At the r²SCAN level, a (100) slab of YAu3Ga2 (space group C2/m, no. 12) (7.6-Å-thick slab) shows a vacuum work function of 4.46 eV.

At the r2SCAN+D3(BJ)-ATM level, Sc substituting for Cd in Cu2CdGeTe4 (space group I-42m, no. 121) (1 out of 4) shows a ΔE_sub of -1.11 eV.